Simulation summary

thallium mercury telluride Tl2Hg5Te8 [I-4m2] / r²SCAN+rVV10 / formation enthalpy: -0.2 eV/atom
defect chalcopyrite CdIn2Se4 [I-4] / r²SCAN+rVV10 / static ε_r: 10
potassium thallium telluride K3Tl4Te4 [Immm] / r²SCAN, for the best-conducting or the mean polarisation / first plasmon energy E_p (best-conducting or mean polarisation): 0.91 eV
zirconium niobium aluminum carbide ZrNb3Al2C2 [P3m1] / r2SCAN / calculated VBM–CBM gap: 0.0 eV